First-principles data

1. Ga2AlN3 (010) (Imm2, no. 44), d_slab = 9.5 Å: PBE surface energy σ 1.7 J/m^2